YZrB4 in P6/mmm, #191, (0001) surface plane by DFT-r2SCAN => vacuum work function 3.12 eV
Nb3TeS3 in P63/m, (11-20) surface by r²SCAN+rVV10 => vacuum work function 4.62 eV
Hf2TiTa5Au2 in Pmma, #51, (001) surface plane by DFT-r2SCAN => vacuum work function 4.63 eV
Ti2NbN3 in P4/nmm, #129, (001) surface plane by DFT-r2SCAN => vacuum work function 2.83 eV
Pt11Ge6 in P-4m2, (116) surface by DFT-PBEsol => vacuum work function 5.05 eV
Cu6Au3Ge in P2_1/m, #11, (010) surface plane by DFT-r2SCAN => vacuum work function 4.87 eV
LaW4B4 in P42/n, (110) surface by DFT-r2SCAN => vacuum work function 2.74 eV
La3Pd4Sb4 in Immm, (001) surface by DFT-r2SCAN => vacuum work function 2.99 eV
SmCoGa5 in P4/mmm, #123, (102) surface plane, spin-unpolarized by DFT-r2SCAN => vacuum work function 4.13 eV
Pt3InSn5 in C2/m, (201) surface by DFT-r2SCAN => vacuum work function 4.35 eV
Mo2AlB2 in P4/mbm, #127, (301) surface plane by DFT-r2SCAN => vacuum work function 4.34 eV
PaPt5Si in P4/mmm, #123, (001) surface plane by DFT-r2SCAN => vacuum work function 5.14 eV
Os4ZnAl6Ge in P2, #3, (001) surface plane by DFT-r2SCAN => vacuum work function 4.49 eV
pyrite-type PdSb2, (210) surface plane by DFT-r2SCAN => vacuum work function 4.71 eV
MgCu3 in R-3m, #166, (01-15) surface plane by DFT-r2SCAN => vacuum work function 4.11 eV
Mo5SiAs2 in I4/mcm, #140, (001) surface plane by DFT-r2SCAN => vacuum work function 4.38 eV
FeNi2Zn in I4/mmm, #139, (100) surface plane by DFT-r2SCAN => vacuum work function 4.66 eV
Nb3Co2NiSi3 in Pnma, #62, (021) surface plane by DFT-r2SCAN => vacuum work function 3.90 eV
Zr4MoGe3 in I4/mcm, #140, (411) surface plane by DFT-r2SCAN => vacuum work function 3.74 eV
Ti4WGe5Sb5 in Fmmm, #69, (115) surface plane by DFT-r2SCAN => vacuum work function 4.04 eV
HfTcSi2 in Pbam, (110) surface by DFT-r2SCAN => vacuum work function 4.16 eV
RbPt3In5Ga in Pmmn, #59, (001) surface plane by DFT-r2SCAN => vacuum work function 1.58 eV
KLa2Te3 in P63/mmc, (0001) surface by DFT-PBEsol => vacuum work function 1.21 eV
VPt3 in Pm-3m, #221, (111) surface plane by DFT-r2SCAN => vacuum work function 5.33 eV
AcThB4C2 in R-3m, (11-26) surface by DFT-r2SCAN => vacuum work function 2.81 eV
TiTaFeCoAs2 in P2_1/m, #11, (101) surface plane by DFT-r2SCAN => vacuum work function 4.15 eV
Fe2CoPt in P4/mmm, #123, (102) surface plane by DFT-r2SCAN => vacuum work function 4.84 eV
Sc2Ti3Ge4 in Pnma, #62, (101) surface plane by DFT-r2SCAN => vacuum work function 3.95 eV
Fe3CoAl4 in P4/mmm, #123, (110) surface plane by DFT-r2SCAN => vacuum work function 4.64 eV
TiTa2C3 in Immm, #71, (103) surface plane by DFT-r2SCAN => vacuum work function 3.55 eV
LaMoB4 in Cmmm, #65, (110) surface plane by r²SCAN+rVV10 => vacuum work function 3.39 eV
In3Te2 in R-3m, (01-15) surface by r²SCAN+rVV10 => vacuum work function 4.31 eV